crystal & space group & theory & mass density [g/cc] & energy above the lowest-energy combination of other phases [meV atom⁻¹] & cohesive energy of the solid [eV per atom] \\
\hline
Ba2PbTiO6 & R-3m & r2SCAN & 7.34 & 20 & 5.50 \\